We ran r2SCAN on HfO2: polar orthorhombic HfO2 with 1 C and 1 La added, and 1 Hf and 2 O removed, in charge state +1, structure 57befd and found that its energy change from the start is -0.83 eV.
We ran PBEsol on Si: the Si(001) surface with 1 Cl and 2 H added, structure 8a4195 and found that its energy change from the start is -5.91 eV.